First-principles data

r2SCAN+rVV10 predicts that the reaction Si-Si + CH3OH → Si-OCH3 + H-Si of one molecule with one Si-Si bond in amorphous SiC:H with a hydrogen content of 42 at.% (simulation cell Si40C44H60) (at one representative 2.47 Å bond, attacked Si coordinated to 3 C and 1 Si, leaving Si coordinated to 3 C and 1 Si at 94°, 119° and 126° to that bond) (remark: the glass is a bond-switching model) has a theoretical band gap Eg at Γ of the pristine host (no molecule present) of 3.24 eV, a theoretical zone-centre energy gap of the cell before the neighbouring molecule reacts of 3.30 eV, a theoretical electronic gap of the cell at k = 0 in the transition state (TS) of 3.26 eV and a theoretical cell bandgap at the Γ point after the reaction of 3.29 eV.